Simulation summary

crystal & system & functional & remark & result \\
\hline
rhombohedral YOF & V$_\text{O}$ defect & r2SCAN with HSE06 band edges & further charges may be stable & emission width at 300 K (hole capture at charge +1) 0.80 eV \\
M'-type YTaO$_4$ & (11$\bar{1}$) surface, O termination above 2 O & DFT-r2SCAN & - & surface energy 0.97 J/m2 \\